Computed values

- Zn_i in amorphous Ta3N5, EF at midgap: PBEsol on r2SCAN geometries (remark: not checked against measurements; a learned potential made the glass) thermodynamically stable charge state 2 e
- Ni_i in amorphous HfAl2O5, EF at midgap: r2SCAN+rVV10 on r2SCAN geometries (remark: not checked against measurements; a learned potential made the glass) thermodynamically stable charge state 2 e
- single Ir interstitial in amorphous SiOₓ, x = 1.75, EF at midgap: r2SCAN+rVV10 on r2SCAN geometries (remark: not checked against measurements; the glass is a bond-switching model; no lower charge was tried) thermodynamically stable charge state -1 e
- hexagonal SiC (space group No. 186), Cl on C's site at the C core of the Frank partial of vacancy type, polytype 4H, Burgers vector b = 1/4[0001], line sense ⟨11-20⟩, fault lying in (0001), best core structure located, defects 12.3 Å apart along the core: HSE06 on r2SCAN geometries (remark: not checked against measurements) most stable charge state at the dislocation core with the Fermi level at mid-gap 0.00 e, equilibrium charge state q in the bulk for EF = E_VBM + Eg/2 3 e, ε(+1/0) − E_VBM,bulk at the core 1.20 eV, (+3/+2) transition level above the bulk valence band maximum for the defect in bulk material 1.85 eV, (+2/+1) transition level above the bulk valence band maximum for the defect in bulk material 2.23 eV, (+1/0) transition level above the bulk valence band maximum for the defect in bulk material 2.52 eV
- interstitial Sn in Si-rich a-SiN:H (13 at.% H), EF at midgap: r2SCAN+rVV10 on r2SCAN geometries (remark: not checked against measurements; the glass is a bond-switching model; no lower charge was tried) thermodynamically stable charge state 0.00 e
- Y_i in amorphous TiO2, EF at midgap: PBEsol on r2SCAN geometries (remark: not checked against measurements; a learned potential made the glass) thermodynamically stable charge state 3 e
- cubic AlSb (space group No. 216), Au on Al's site at the Sb core of the 90° Shockley partial, Burgers vector 1/6⟨112⟩, line along ⟨110⟩, glide plane (111), core structure: glide set, with the double-period reconstruction, one defect per 17.5 Å of line: HSE06 on r2SCAN geometries (remark: not checked against measurements) most stable charge state at the dislocation core with the Fermi level at mid-gap -2 e, equilibrium charge state q in the bulk for EF = E_VBM + Eg/2 -2 e, (+1/0) transition level above the bulk valence band maximum for the defect in bulk material 0.07 eV, (0/-1) transition level above the bulk valence band maximum for the defect in bulk material 0.40 eV, (-1/-2) transition level above the bulk valence band maximum for the defect in bulk material 0.74 eV
- cubic C (space group No. 227), interstitial O at the 90° Shockley partial, Burgers vector 1/6⟨112⟩, line along ⟨110⟩, glide plane (111), core structure: glide set, with the double-period reconstruction, one defect per 10.1 Å of line: HSE06 on r2SCAN geometries (remark: not checked against measurements) most stable charge state at the dislocation core with the Fermi level at mid-gap 0.00 e, equilibrium charge state q in the bulk for EF = E_VBM + Eg/2 0.00 e
- Co_i in amorphous LaAlO3, EF at midgap: r2SCAN+rVV10 on r2SCAN geometries (remark: not checked against measurements; a learned potential made the glass) thermodynamically stable charge state 2 e
- cubic Si (space group No. 227), interstitial Ar at the Lomer edge dislocation, Burgers vector 1/2⟨110⟩, line along ⟨110⟩, glide plane (001), core structure: 5/7 ring, one defect per 15.4 Å of line: HSE06 on r2SCAN geometries (remark: not checked against measurements; the crystal between the cell's cores is strongly sheared) most stable charge state at the dislocation core with the Fermi level at mid-gap 0.00 e, equilibrium charge state q in the bulk for EF = E_VBM + Eg/2 0.00 e, (+2/+1) transition level above the bulk valence band maximum for the defect in bulk material 0.14 eV, (+1/0) transition level above the bulk valence band maximum for the defect in bulk material 0.29 eV
- excess Sr atom dissolved in P-doped SiO2 glass with P:Si of 1:8, EF at midgap: DD-PBE0 on r2SCAN geometries (remark: not checked against measurements; the glass is a bond-switching model) thermodynamically stable charge state 2 e
- interstitial Ir in a-C:H (36 at.% H), EF at midgap: PBEsol on r2SCAN geometries (remark: not checked against measurements; the glass is a bond-switching model; charge or spin leaves the guest in some cells) thermodynamically stable charge state 0.00 e